Simulation summary

1. YO (F$\bar{4}$3m, cubic), biaxial ε$_∥$ = -2%, (110) plane: CHGNet 0.3.0 (machine-learned potential) strain energy E$_s$ 2.551 meV atom⁻¹, average in-plane stress (tensile positive) -1.235 GPa